According to HSE06@PBE, a (11-20) slab of rhombohedral LaAlH6 in R-3m, no. 166 (slab thickness = 6.4 Å) has an electron affinity (EA) of 2.44 eV.